1. ZnHgMg4Te6 (space group P3m1): PBEsol (remark: doubtful: two programs disagree under PBEsol) volume per atom 32.7 Å³ per atom
2. TiRhPtAl (space group I-4m2): HSE06 ΔEf -1.22 eV per atom
3. Cu2RbK3Sb2 (space group Pm): MACE-MPA-0 (machine-learned potential) lowest zone-center optical phonon frequency (negative if imaginary) 44.86 cm^-1
4. CdZn3RhSc (space group R3m): HSE06 conduction-band effective mass 0.78 mₑ
5. Sn3Cu4Au (space group Pmm2): r²SCAN cell parameter a 4.117 Å, lattice constant b 5.006 Å, lattice parameter c 7.000 Å, mass density 9.293 g/cm^3, ⟨dNN⟩ 2.574 Å, avg. distance from Sn to its 6 NNs 2.672 Å
6. AgSr2LaSe4 (space group P2/m): PBEsol conduction-band effective mass 0.47 mₑ
7. Lu2BaAs2 (space group I4/mmm), constrained to the BaSc2As2 lattice: r²SCAN ⟨dNN⟩ 2.950 Å, ⟨d⟩ from the Lu site to its 4 NNs 2.789 Å
8. vanadium diantimonide (space group I4/mcm): HISS lowest zone-center optical phonon frequency (negative if imaginary) 118.5 cm^-1
9. Al3BP3As (space group Pmm2): r2SCAN+D3(BJ)-ATM volume per atom 18.4 Å³ per atom
10. Sn3AgCa (space group I4mm): PBEsol+U calculated band gap 0.00 eV
11. HgZnTe2 (space group P-4m2): WC (remark: without LO-TO splitting) ω_max(Γ) 184 cm^-1
12. InCu2 (space group Fd-3m): SCAN (remark: doubtful: the average over energy may be far from the value at the Fermi level itself, and can even change the other way) N(E) within ~0.2 eV of EF 0.222 states/eV per atom
13. strontium orthostannate (space group Cmce), (100) in-plane biaxial strain of -3%: MACE-MPA-0+D3(BJ) (machine-learned potential) strain energy 21.07 meV per atom, average in-plane stress (σxx + σyy)/2 (tensile > 0) -7.779 GPa
14. Zn5SSe3Te (space group R3m), on the lattice of Sn5SSe3Te: r²SCAN ⟨dNN⟩ 2.520 Å, ⟨d⟩ from the Zn site to its 6 NNs 2.999 Å
15. TaSi (space group Cmcm): optB88-vdW volume per atom 15.5 Å³ per atom
16. InWO4 (space group P21/c), -3.6% uniaxial strain parallel to [100]: r2SCAN-L N(E) within ~0.4 eV of EF 0.412 states/eV per atom